We ran r2SCAN+rVV10 on one H2 molecule in ordinary-density a-SiO2 constructed with a bond-switching algorithm (most stable site in a single supercell, center 2.81 Å from the nearest unperturbed host atom, shortest guest–host distance d(H–O) = 2.57 Å, static) (remark: the glass is a bond-switching model) and found that its harmonic vibrational frequency of the guest's highest mode with the glass atoms frozen is 4350 cm⁻¹, its 2nd highest guest harmonic frequency in the frozen-host approximation is 380 cm⁻¹, its 3rd highest guest harmonic frequency in the frozen-host approximation is 330 cm⁻¹, its 4th highest guest harmonic frequency in the frozen-host approximation is 270 cm⁻¹, its 5th highest guest harmonic frequency in the frozen-host approximation is 220 cm⁻¹ and its 6th highest guest harmonic frequency in the frozen-host approximation is 150 cm⁻¹.

We ran r2SCAN+rVV10 on one NO molecule in amorphous SiOCN with 11% H (modelled as Si40O40N18C10H14) (at one cell's bottleneck, in a ring of 10 Si, 2 C, 2 N and 6 O atoms, centred 2.16 Å from the nearest atom of the undisturbed glass, closest contact N to O 2.30 Å, at the transition state) (remark: the glass is a bond-switching model; the search can miss sites where the gas takes an electron or reacts) and found that its harmonic vibrational frequency of the guest's highest mode with the glass atoms frozen is 1950 cm⁻¹, its 2nd highest guest harmonic frequency in the frozen-host approximation is 270 cm⁻¹, its 3rd highest guest harmonic frequency in the frozen-host approximation is 220 cm⁻¹, its 4th highest guest harmonic frequency in the frozen-host approximation is 190 cm⁻¹ and its 5th highest guest harmonic frequency in the frozen-host approximation is 160 cm⁻¹.

When one CO molecule in organosilicate glass (SiCOH) in porous form (methyl:Si = 2:3, cell formula Si27C18O45H54) (most stable site in a single supercell, center 3.03 Å from the nearest unperturbed host atom, shortest guest–host distance d(O–H) = 2.77 Å, static) is calculated with r2SCAN+rVV10 (remark: the glass is a bond-switching model), the harmonic vibrational frequency of the guest's highest mode with the glass atoms frozen is 2190 cm⁻¹, the 2nd highest guest harmonic frequency in the frozen-host approximation is 110 cm⁻¹, the 3rd highest guest harmonic frequency in the frozen-host approximation is 80 cm⁻¹, the 4th highest guest harmonic frequency in the frozen-host approximation is 70 cm⁻¹, the 5th highest guest harmonic frequency in the frozen-host approximation is 50 cm⁻¹ and the 6th highest guest harmonic frequency in the frozen-host approximation is 40 cm⁻¹.

When one CH4 molecule in a-Si4O5N2 (most stable site in a single supercell, center 3.24 Å from the nearest unperturbed host atom, shortest guest–host distance d(H–O) = 2.46 Å, static) is calculated with r2SCAN+rVV10 (remark: a learned potential made the glass), the harmonic vibrational frequency of the guest's highest mode with the glass atoms frozen is 3160 cm⁻¹, the 2nd highest guest harmonic frequency in the frozen-host approximation is 3140 cm⁻¹, the 3rd highest guest harmonic frequency in the frozen-host approximation is 3140 cm⁻¹, the 4th highest guest harmonic frequency in the frozen-host approximation is 3020 cm⁻¹, the 5th highest guest harmonic frequency in the frozen-host approximation is 1540 cm⁻¹ and the 6th highest guest harmonic frequency in the frozen-host approximation is 1540 cm⁻¹.

When one NH3 molecule in carbon-bridged OSG (SiCOH) with bridging CH2:O = 1:3 (model Si32C16O48H32) (most stable site in a single supercell, center 2.43 Å from the nearest unperturbed host atom, shortest guest–host distance d(H–O) = 2.31 Å, static) is calculated with r2SCAN+rVV10 (remark: the glass is a bond-switching model), the 7th highest guest harmonic frequency in the frozen-host approximation is 300 cm⁻¹, the 8th highest guest harmonic frequency in the frozen-host approximation is 230 cm⁻¹, the 9th highest guest harmonic frequency in the frozen-host approximation is 130 cm⁻¹, the 10th highest guest harmonic frequency in the frozen-host approximation is 110 cm⁻¹ and the 11th highest guest harmonic frequency in the frozen-host approximation is 60 cm⁻¹.

We ran r2SCAN+rVV10 on one CO2 molecule in organosilicate glass (SiCOH) with one methyl group to three Si (modelled as Si30C10O55H30) (at one cell's bottleneck, centred 2.33 Å from the nearest atom of the undisturbed glass, closest contact O to H 2.23 Å, at the transition state) (remark: the glass is a bond-switching model) and found that its harmonic vibrational frequency of the guest's highest mode with the glass atoms frozen is 2410 cm⁻¹, its 2nd highest guest harmonic frequency in the frozen-host approximation is 1350 cm⁻¹, its 3rd highest guest harmonic frequency in the frozen-host approximation is 640 cm⁻¹, its 4th highest guest harmonic frequency in the frozen-host approximation is 630 cm⁻¹, its 5th highest guest harmonic frequency in the frozen-host approximation is 150 cm⁻¹ and its 6th highest guest harmonic frequency in the frozen-host approximation is 90 cm⁻¹.

When one HF molecule in hydrogenated amorphous silicon carbonitride (SiCN:H) with 39% H (modelled as Si36N22C28H54) (at one cell's bottleneck, centred 2.38 Å from the nearest atom of the undisturbed glass, closest contact H to H 1.96 Å, at the transition state) is calculated with r2SCAN+rVV10 (remark: the glass is a bond-switching model; for the intact gas, which may also react with the glass; the barrier is only a lower bound for its path; the top is approximate, as no saddle converged), the harmonic vibrational frequency of the guest's highest mode with the glass atoms frozen is 3950 cm⁻¹, the 2nd highest guest harmonic frequency in the frozen-host approximation is 280 cm⁻¹, the 3rd highest guest harmonic frequency in the frozen-host approximation is 170 cm⁻¹, the 4th highest guest harmonic frequency in the frozen-host approximation is 110 cm⁻¹ and the 5th highest guest harmonic frequency in the frozen-host approximation is 70 cm⁻¹.

We ran r2SCAN+rVV10 on one H2O molecule in hydrogenated amorphous carbon (a-C:H, 36 at.% H, C96H54 cell) (at one cell's bottleneck, in a ring of 21 C atoms, centred 1.31 Å from the nearest atom of the undisturbed glass, closest contact H to C 1.73 Å, at the transition state) (remark: the glass is a bond-switching model; for the intact gas, which may also react with the glass) and found that its harmonic vibrational frequency of the guest's highest mode with the glass atoms frozen is 3720 cm⁻¹, its 2nd highest guest harmonic frequency in the frozen-host approximation is 3620 cm⁻¹, its 3rd highest guest harmonic frequency in the frozen-host approximation is 1560 cm⁻¹, its 4th highest guest harmonic frequency in the frozen-host approximation is 510 cm⁻¹, its 5th highest guest harmonic frequency in the frozen-host approximation is 440 cm⁻¹ and its 6th highest guest harmonic frequency in the frozen-host approximation is 320 cm⁻¹.

When one Xe atom in OH-containing amorphous SiO2 (OH/Si molar ratio 1/6, cell composition Si36O75H6) (at the transition state in the bottleneck of one simulation cell, centered 1.1 Å from the nearest atom of the unperturbed glass, shortest contact Xe···H 2.69 Å) is calculated with r2SCAN+rVV10 (remark: the glass is a bond-switching model), the harmonic vibrational frequency of the guest's highest mode with the glass atoms frozen is 130 cm⁻¹ and the 2nd highest guest harmonic frequency in the frozen-host approximation is 70 cm⁻¹.

When one NH3 molecule in phosphosilicate glass (PSG) with P:Si = 1:8 (Si32P4O74 model) (at one cell's bottleneck, in a ring of 8 Si, 1 P and 9 O atoms, centred 1.62 Å from the nearest atom of the undisturbed glass, closest contact N to Si 1.88 Å, at the transition state) is calculated with r2SCAN+rVV10 (remark: the glass is a bond-switching model; a lower path may be missing), the harmonic vibrational frequency of the guest's highest mode with the glass atoms frozen is 3510 cm⁻¹, the 2nd highest guest harmonic frequency in the frozen-host approximation is 3400 cm⁻¹, the 3rd highest guest harmonic frequency in the frozen-host approximation is 3280 cm⁻¹, the 4th highest guest harmonic frequency in the frozen-host approximation is 1660 cm⁻¹, the 5th highest guest harmonic frequency in the frozen-host approximation is 1600 cm⁻¹ and the 6th highest guest harmonic frequency in the frozen-host approximation is 1410 cm⁻¹.

We ran r2SCAN+rVV10 on one H2O molecule in amorphous SiN:H containing 20 at.% hydrogen (modeled as Si44N62H26) (most stable site in a single supercell, center 2.04 Å from the nearest unperturbed host atom, shortest guest–host distance d(O–H) = 1.95 Å, static) (remark: the glass is a bond-switching model; for the intact gas, which may also react with the glass) and found that its harmonic vibrational frequency of the guest's highest mode with the glass atoms frozen is 3790 cm⁻¹, its 2nd highest guest harmonic frequency in the frozen-host approximation is 3530 cm⁻¹, its 3rd highest guest harmonic frequency in the frozen-host approximation is 1610 cm⁻¹, its 4th highest guest harmonic frequency in the frozen-host approximation is 600 cm⁻¹, its 5th highest guest harmonic frequency in the frozen-host approximation is 410 cm⁻¹ and its 6th highest guest harmonic frequency in the frozen-host approximation is 320 cm⁻¹.